DFT results

Task: estimate the optB88-vdW//r2SCAN+rVV10 result for the reaction Ru(acac)(CO)2* + H2 → RuH(CO)2* + Hacac on TiN(111), with a full layer of O in the places of the next N, and H on one O in three, carrying the product of O-H* + Ru(acac)2(CO)2 → O-Ru(acac)(CO)2* + Hacac (supercell area of 1.62 nm²) (remark: not checked against measurements; the precursor's own reaction is doubtful).
Answer: activation energy E_a referenced to the adsorbed state 1.15 eV, apparent barrier (transition state vs. separated reactants) 1.09 eV, reaction energy from the separated reactants to the adsorbed products 0.61 eV, overall energy change of reaction from isolated reactants to isolated products 0.89 eV and reaction energy for desorption of the gaseous product 0.27 eV